DFT results

At the PBEsol level, the (11-20) face of LaAlSi2 (space group P-3m1, trigonal) (film 4.2 angstroms in thickness) shows a D(E) averaged from about 0.2 eV below to about 0.2 eV above EF of 0.648 states/eV per atom.

According to MVS, the (311) surface of L12 TiPd3 (space group Pm-3m) (7.0 Å film) has a D(E) averaged from about 0.2 eV below to about 0.2 eV above EF of 0.592 states/eV per atom.

According to HSE06, a (100)-oriented film of Ca2Au2Al (thickness ≈ 15 Å, indices referred to the ordered cell, Cu substituted for the outermost Au) has a D(E) averaged from about 0.2 eV below to about 0.2 eV above EF of 0.418 states/eV per atom.

At the WC level, a (101)-oriented film of Y4ZnAl (~10 Å thick, outermost Y replaced by Lu) shows a D(E) averaged from about 0.2 eV below to about 0.2 eV above EF of 1.094 states/eV per atom.

At the WC level, a (110) film of Sc2PtSn (about 9 Å thick (on the ordered crystal's own axes)) shows a D(E) averaged from about 0.2 eV below to about 0.2 eV above EF of 0.442 states/eV per atom.

According to mBEEF, the (1 0 0) face of CeAu4Zn2 (space group I4/mmm, tetragonal) (film 6.9 angstroms in thickness) has a D(E) averaged from about 0.2 eV below to about 0.2 eV above EF of 0.617 states/eV per atom, a spin polarization near EF of 43.09 % and a largest local spin magnetic moment μ_spin of 1.047 μB.

At the LDA level, the (100) surface of BaGa (space group I4/mmm) (3.7 Å film) shows a D(E) averaged from about 0.2 eV below to about 0.2 eV above EF of 1.257 states/eV per atom.

At the optPBE-vdW level, the (100) surface of Pu2Ni2Sn (space group P4/mbm) (10.5 Å film) (remark: not the ground state) shows a D(E) averaged from about 0.2 eV below to about 0.2 eV above EF of 2.957 states/eV per atom, a spin polarization near EF of 83.83 % and a largest local spin magnetic moment μ_spin of 5.345 μB.